Calculated properties

Q: What does r2SCAN+rVV10 give for Ga2GeTe (I-42d)?
A: The orientationally averaged coefficient of linear thermal expansion αL at 300 K from fully quasiharmonic r²SCAN calculations is 8.3 ppm/°C and the absolute ratio of negative- to positive-Grüneisen mode contributions to thermal expansion at 300 K, calculated with r²SCAN is 9 %.

Q: What does r2SCAN give for Ga3IrEu2 (P6_3/mmc)?
A: The orientationally averaged coefficient of linear thermal expansion αL at 300 K from fully quasiharmonic r²SCAN calculations is 16.4 ppm/°C and the absolute ratio of negative- to positive-Grüneisen mode contributions to thermal expansion at 300 K, calculated with r²SCAN is 0.00 %.

Task: estimate the r2SCAN result for antiperovskite SnEu3O.
Answer: orientationally averaged coefficient of linear thermal expansion αL at 300 K from fully quasiharmonic r²SCAN calculations 15.0 ppm/°C and absolute ratio of negative- to positive-Grüneisen mode contributions to thermal expansion at 300 K, calculated with r²SCAN 0.00 %

Q: What does r2SCAN give for AgGaTe2 (silver gallium telluride) (I-42d)?
A: The orientationally averaged coefficient of linear thermal expansion αL at 300 K from fully quasiharmonic r²SCAN calculations is 9.6 ppm/°C and the absolute ratio of negative- to positive-Grüneisen mode contributions to thermal expansion at 300 K, calculated with r²SCAN is 17 %.
In experiments on it, the linear thermal expansion coefficient is 9.12 10⁻⁶/K (chalcopyrite, 301 K, average over axes, X-ray powder diffraction).